Calculated properties

Crystal & Space group & System & Method & Remark & Extrinsic diffusion activation energy (fixed vacancy concentration) [eV] \\
\hline
TiSi$_{2}$ & #70 & vacancy-mediated migration of Sn, on the Si sublattice, in a pair with one Si vacancy, cell setting with a < b < c & PBEsol on r²SCAN geometries & the same calculation in r2SCAN missed its lab check & 0.56 \\
HfN & Fm-3m & Mo migration by the vacancy mechanism, on Hf's site, paired with a vacancy of Hf & DFT-r2SCAN & this method missed its lab check & 3.97 \\
Ta$_{2}$N & #162 & vacancy-mediated migration of Mo, occupying the Ta lattice site, associated with a missing Ta atom & PBEsol on r²SCAN geometries & the same calculation in r2SCAN missed its lab check & 3.44 \\
Al$_{3}$Sc & #221 & vacancy-mediated migration of Mn, occupying the Al lattice site, associated with a missing Al atom & DFT-r2SCAN & this method missed its lab check & 1.20 \\
TiB$_{2}$ & #191 & vacancy-mediated migration of Al, occupying the Ti lattice site, associated with a missing Ti atom & PBEsol on r²SCAN geometries & the same calculation in r2SCAN missed its lab check; may not be converged with the cell's size & 5.71 \\
RuAl & #221 & vacancy-mediated migration of Mn, occupying the Ru lattice site, associated with a missing Ru atom & RPBE on r²SCAN geometries & the same calculation in r2SCAN missed its lab check; an upper bound & 2.06 \\
ZrN & #225 & vacancy-mediated migration of Al, occupying the Zr lattice site, associated with a missing Zr atom & PBEsol on r²SCAN geometries & the same calculation in r2SCAN missed its lab check & 3.90 \\
TiAlN$_{2}$ & #141 & vacancy-mediated migration of Au, ordered alloy, substitutional on the N site, paired with a N vacancy & RPBE on r²SCAN geometries & the same calculation in r2SCAN missed its lab check & 2.27 \\
NbC & #225 & vacancy-mediated migration of Cu, occupying the C lattice site, associated with a missing C atom & optB86b-vdW on r²SCAN geometries & the same calculation in r2SCAN missed its lab check & 2.74 \\
WC & P-6m2 & Ag migration by the vacancy mechanism, on W's site, paired with a vacancy of W & optB86b-vdW on r²SCAN geometries & the same calculation in r2SCAN missed its lab check & 2.86 \\
CuAl2 & I4/mcm & In migration by the vacancy mechanism, on Al's site, paired with a vacancy of Al & RPBE on r²SCAN geometries & the same calculation in r2SCAN missed its lab check & 0.45 \\
TiAl$_{3}$ & #139 & vacancy-mediated migration of Au, occupying the Al lattice site, associated with a missing Al atom & optB86b-vdW on r²SCAN geometries & the same calculation in r2SCAN missed its lab check & 0.89 \\
TiC & Fm-3m & Si migration by the vacancy mechanism, on C's site, paired with a vacancy of C & optB86b-vdW on r²SCAN geometries & the same calculation in r2SCAN missed its lab check & 2.16 \\
NiAl & Pm-3m & Ge migration by the vacancy mechanism, on Al's site, paired with a vacancy of Al & PBEsol on r²SCAN geometries & the same calculation in r2SCAN missed its lab check; an upper bound & 1.78 \\
WSi$_{2}$ & #139 & vacancy-mediated migration of Sn, occupying the Si lattice site, associated with a missing Si atom & PBEsol on r²SCAN geometries & the same calculation in r2SCAN missed its lab check; may not be converged with the cell's size & 0.39 \\
Ti$_{2}$N & #136 & vacancy-mediated migration of Si, occupying the Ti lattice site, associated with a missing Ti atom & RPBE on r²SCAN geometries & the same calculation in r2SCAN missed its lab check & 1.62 \\